gas-phase reaction TaO(NH2)3 → TaO(NH2)2 + NH2 by PBE0-D3(BJ) (remark: not checked against measurements; a structure keeps a stray imaginary mode) -> bond dissociation enthalpy at 298 K 418.4 kJ mol⁻¹, reaction entropy at a temperature of 298 K and a pressure of 1 bar 160 J/(mol K)
gaseous InMe3(thf), name: trimethyl(tetrahydrofuran)indium by ωB97M-V//ωB97X-D3(BJ) (remark: the ion is at best metastable) -> In 5p component of the MO hosting the attached electron after dissociation of the anion 57 %, In 5s component of the MO hosting the attached electron after dissociation of the anion 18 %, C 2p component of the MO hosting the attached electron after dissociation of the anion 9 %, H 1s component of the MO hosting the attached electron after dissociation of the anion 6 %, fraction of the fragmented anion's excess-electron orbital lying outside the occupied free-atom shells 6 %, RMS orbital radius r_rms of the additional electron in the fragmented negative ion 2.3 Å